Calculated properties

Task: estimate the r2SCAN+rVV10 result for a surface Ge atom (bonded to 3 Ge, and to Ge of the adsorbate; 0.4 Å below the adsorbate-free surface's top heavy atom) beside reacted GeCl4 (split into Cl2Ge (on Ge) and 2 × Cl (on Ge)) on bare Ge(100), with buckled dimers (p(2×2)) (coverage 0.78 per nm²) (remark: other products may be lower).
Answer: shortest Ge–Ge bond 2.43 Å, Ge-Ge bond length (max) 2.49 Å and surface–adsorbate Ge–Ge bond distance 2.55 Å